Simulation summary

crystal  space group  case  functional  closest separation of the W atom pair [Å]
Pd7WAl16  Fmmm  close pair  r²SCAN  3.319